Calculated properties

one tantalum atom adsorbed on the bare (0001) face of β-phase Si₃N₄ by rev-vdW-DF2 (remark: the same calculation in r2SCAN+rVV10 missed its lab check on barriers; the surface is metastable, as it has a lower form) → adatom migration barrier for hopping in the most favorable direction 3.216 eV
a single Cu adatom on two layers of pseudomorphic Cu on Pt(111) by RPBE (remark: not checked against measurements; it's partly embedded in the top layer; the added element's arrangement is assumed) → adatom migration barrier for hopping in the most favorable direction 0.055 eV, activation barrier for atomic exchange between the adatom and the surface layer 0.283 eV
Sb adatom on Rh(111) by r2SCAN+rVV10 (remark: this method missed its lab check on barriers; the slab's magnetism may be an artefact) → adatom migration barrier for hopping in the most favorable direction 0.233 eV
single Pt adatom on 3% biaxially tensile-strained Cu(100) by RPBE (remark: not checked against measurements) → adatom migration barrier for hopping in the most favorable direction 0.981 eV, activation barrier for atomic exchange between the adatom and the surface layer 0.455 eV
a single W adatom on W(110) with Zr in a quarter of its top layer by DFT (PBEsol) (remark: not checked against measurements; the added element's arrangement is assumed) → adatom migration barrier for hopping in the most favorable direction 2.451 eV
Ta adatom on bare RuAl(110) by RPBE (remark: the same calculation in r2SCAN+rVV10 missed its lab check on barriers) → adatom migration barrier for hopping in the most favorable direction 1.574 eV
isolated Ag atom on TiN(111) precovered with 1 ML of NH at the next-layer N positions by RPBE (remark: the same calculation in r2SCAN+rVV10 missed its lab check on barriers; an idealized termination) → adatom migration barrier for hopping in the most favorable direction 0.014 eV
Co adatom on bare ZrN(100) by RPBE (remark: the same calculation in r2SCAN+rVV10 missed its lab check on barriers; the program warned about an electronic state) → adatom migration barrier for hopping in the most favorable direction 0.655 eV